DFT results

The (10-11) surface of Ba3Sr2In4 (space group P-3m1) (13.8 Å film) was studied in r²SCAN, where its density of states within about 0.2 eV of the Fermi level equals 0.628 states/eV per atom.
The (110) facet of MgRhScZn (space group F4̄3m) (9.0 Å film) was studied in r²SCAN, where its calculated band gap equals 0.00 eV.
Within PBEsol, a neutral As vacancy in AsSe₃Y₄ (space group Pm3̄m) (32-atom cell, from the pure elements) is found to have a formation energy of 3.65 eV.
The (010) facet of GeMn₂Rh₃ (space group Cmmm) (6.4 Å film) was studied in PBEsol, where its surface energy equals 1.69 J/m2.
Within r²SCAN, a Ge dopant on a C site (next to 3 V and 3 Zr) in C₅V₂Zr₃ (space group C2/m) (1 in 15) is found to have a lattice constant a of 10.83 Å, a lattice constant b of 3.265 Å, a lattice constant c of 7.736 Å and a change in volume per atom of 4.613 %.
Within PBEsol, the (110) facet of L21 Au₂GdIn (4.9 Å film) is found to have a magnetic moment of 1.76 μB/atom.
Within r²SCAN, In₇Pd₈Ta (space group Fd3̄m) (far pair) (remark: doubtful) is found to have an interaction energy of the pair (negative for attraction) of 0.469 eV.
Within SevenNet-l3i5 (machine-learned potential), a Sn dopant on a Sb site (site 2 of 2) in KRbS₄Sb₂ (space group C2) (1 in 8) is found to have a substitution energy of 0.00 eV.
Within PBEsol, Na2CdSiSe4 (space group I-42m) is found to have a hole mass (harmonic mean over directions) of 0.872 m_e.
Within PBEsol, Mg2Er (space group P63/mmc) is found to have a calculated band gap of 0.00 eV.
As₂AuCs₅ (space group R3̄m) was studied in PBEsol, where its bulk modulus equals 17 GPa.
Within GAM, a (001) film of PdIn (about 10 Å thick, with Sn for the outermost In) (remark: doubtful) is found to have a density of states within about 0.2 eV of the Fermi level of 0.374 states/eV per atom.